We ran transition-state theory on r2SCAN+rVV10 on the reaction [C8H17O3P]H* + HfCp(NMe2)3 → [C8H17O3P]Hf(C5H5)(NMe2)2* + HNMe2 (HfCp(NMe2)3 = (cyclopentadienyl)tris(dimethylamido)hafnium) at a full inhibitor layer of octylphosphonic acid (bound by OctPO3H2 + NH2* → PC8H18O3* + NH3; 4.3 per nm²) on amorphous Si3N4 with surface densities of 4.3 NH2 and 4.3 NH per nm² (1.16 nm² cell, gas at 10 Pa) (remark: not checked against measurements; from a constrained structure, not a true saddle; its edge-sharing tetrahedra may be unusually reactive; one patch of a glass that a learned potential made; the final products' energy is unknown; the slab has a lower form; with estimated vibrations) and found that its log₁₀ of the net reaction rate per surface site (s⁻¹) at 150 °C, side reactions ignored is -62.0, its log₁₀ of the net reaction rate per surface site (s⁻¹) at 250 °C, side reactions ignored is -51.0 and its log₁₀ of the net reaction rate per surface site (s⁻¹) at 350 °C, side reactions ignored is -43.5.